Computed values

1. hexagonal RhCuAl2 (space group P6_3mc): DFT-PBEsol enthalpy of formation -0.55 eV per atom
2. triclinic BeInAlSe3S (space group P1): DFT-PBEsol bulk modulus K 46 GPa
3. tetragonal La2MnO4 (space group I4/mmm): r²SCAN+rVV10 (remark: not the ground state) density of states N(E) averaged over approximately EF ± 0.2 eV 0.335 states/eV per atom, spin polarization near the Fermi level -81.20 %, largest local spin magnetic moment μ_spin 3.873 μ_B
4. rhombohedral BiSb3SeTe5 (space group R3m): rVV10 enthalpy of formation -0.18 eV per atom